Calculated properties

Compound; Symmetry; System; Functional; net spin moment [μ_B/atom]
tetragonal V3HfCN3; I4mm, No. 107; keeping the Ti3HfCN3 lattice; AM05; 0.1